Computed values

mTASK predicts that a (11-20)-oriented surface of SrMgAg2Ga2 [P-3m1, #164] (thickness t = 9.0 Å) (remark: doubtful) has a D(E) averaged from about 0.2 eV below to about 0.2 eV above EF of 0.436 states/eV per atom.
HSE predicts that a (101) film of Ta5W4Zn (about 13 Å thick ({510} on the underlying cubic axes)) has a D(E) averaged from about 0.2 eV below to about 0.2 eV above EF of 0.489 states/eV per atom.
r²SCAN predicts that a (100)-oriented surface of CaZn3Ga [I4mm, #107] (thickness t = 4.2 Å) has a D(E) averaged from about 0.2 eV below to about 0.2 eV above EF of 0.583 states/eV per atom.
HISS+SOC gives a (010)-oriented surface of TaNb3Mo [P-1, #2] (thickness t = 10.3 Å) a D(E) averaged from about 0.2 eV below to about 0.2 eV above EF of 0.782 states/eV per atom.
GGA-PBEsol predicts that the (100) surface of La3Ni2N3P2 [I4/mmm] (5.7 Å film) has a D(E) averaged from about 0.2 eV below to about 0.2 eV above EF of 0.502 states/eV per atom.
r²SCAN-L predicts that Sc4SbTe3 [I4/mmm, #139] has a D(E) averaged from about 0.2 eV below to about 0.2 eV above EF of 0.693 states/eV per atom.
r²SCAN+SOC predicts that the (001) surface of Zr2MoGe6 [C222] (6.9 Å film) (remark: doubtful) has a D(E) averaged from about 0.2 eV below to about 0.2 eV above EF of 0.590 states/eV per atom.
BEEF-vdW gives a (110)-oriented surface of CaBi [P4/mmm, #123] (thickness t = 13.1 Å) a D(E) averaged from about 0.2 eV below to about 0.2 eV above EF of 0.508 states/eV per atom.
HSE06+D3(BJ) gives an atomically thin sheet of TiVPtSe6 [Cm, #8] (layer number N = 1) (remark: doubtful: the run may have ended in a false, metastable or unconverged electronic or spin state) a D(E) averaged from about 0.2 eV below to about 0.2 eV above EF of 0.159 states/eV per atom, a spin polarization near EF of 29.47 % and a largest atomic spin magnetic moment of 1.605 Bohr magnetons.
r²SCAN+SOC predicts that a (101)-oriented surface of Nb5W4Al [P4/mmm, #123] (thickness t = 12.7 Å) has a D(E) averaged from about 0.2 eV below to about 0.2 eV above EF of 0.771 states/eV per atom.
TM gives ErCo2Si2 [I4/mmm, #139] a D(E) averaged from about 0.2 eV below to about 0.2 eV above EF of 1.421 states/eV per atom, a spin polarization near EF of -71.85 % and a largest atomic spin magnetic moment of 2.666 Bohr magnetons.
GGA-PBEsol gives a (110)-oriented surface of VRhSb [F-43m, #216] (thickness t = 6.4 Å) a D(E) averaged from about 0.2 eV below to about 0.2 eV above EF of 0.778 states/eV per atom, a spin polarization near EF of 67.83 % and a largest atomic spin magnetic moment of 1.455 Bohr magnetons.
GGA-PBEsol predicts that TaMo3 [Fm-3m] has a D(E) averaged from about 0.2 eV below to about 0.2 eV above EF of 0.489 states/eV per atom and an average vF of 6.922 10⁵ m/s.
GGA-PBEsol predicts that a (110)-oriented surface of Mg3ZrPt2 [Pmc21, #26] (thickness t = 3.7 Å) has a D(E) averaged from about 0.2 eV below to about 0.2 eV above EF of 0.562 states/eV per atom.
LDA gives a (110)-oriented surface of ScZr2Bi [Cmcm, #63] (thickness t = 8.3 Å) a D(E) averaged from about 0.2 eV below to about 0.2 eV above EF of 1.377 states/eV per atom.
LDA (VWN) gives a (101)-oriented surface of Y3Ru2Ni [P4/mmm, #123] (thickness t = 9.6 Å) a D(E) averaged from about 0.2 eV below to about 0.2 eV above EF of 0.731 states/eV per atom.
rMS-RPBEl gives a (100)-oriented surface of La5CoAu2 [Pbam, #55] (thickness t = 13.5 Å) a D(E) averaged from about 0.2 eV below to about 0.2 eV above EF of 1.016 states/eV per atom.
r²SCAN predicts that the (10-10) surface of ZrNb2CN2 [P-3m1] (8.2 Å film) has a D(E) averaged from about 0.2 eV below to about 0.2 eV above EF of 0.319 states/eV per atom.
GGA-PBEsol predicts that the (001) surface of Fe3N2 [Pnma] (22.0 Å film) has a D(E) averaged from about 0.2 eV below to about 0.2 eV above EF of 0.799 states/eV per atom, a spin polarization near EF of -27.50 % and a largest atomic spin magnetic moment of 2.050 Bohr magnetons.
GGA-PBEsol predicts that the (100) surface of Ta2SnSe4 [Imm2] (6.8 Å film) has a D(E) averaged from about 0.2 eV below to about 0.2 eV above EF of 0.374 states/eV per atom.
r²SCAN predicts that a (100)-oriented surface of GaB2As2Sb [Imm2, #44] (thickness t = 5.3 Å) has a D(E) averaged from about 0.2 eV below to about 0.2 eV above EF of 0.086 states/eV per atom.
r²SCAN+rVV10 gives Pt2NiAg [R-3m, #166] a D(E) averaged from about 0.2 eV below to about 0.2 eV above EF of 0.647 states/eV per atom, an average vF of 5.458 10⁵ m/s, a spin polarization near EF of -44.97 % and a largest atomic spin magnetic moment of 1.111 Bohr magnetons.
GGA-PBEsol predicts that Ta4MoCr [P4/mmm, #123] has a D(E) averaged from about 0.2 eV below to about 0.2 eV above EF of 1.017 states/eV per atom, a Hill shear modulus of 55.30 GPa, a Hill-averaged Young's modulus of 153.4 GPa, an elastic stiffness coefficient c11 of 362.2 GPa, an elastic stiffness coefficient c12 of 156.6 GPa and an elastic stiffness coefficient c13 of 164.8 GPa.
GGA-PBEsol predicts that a (10-10) slab of MgYTl (approximately 13 Å thick, with In on the outermost Tl sites) has a D(E) averaged from about 0.2 eV below to about 0.2 eV above EF of 0.683 states/eV per atom.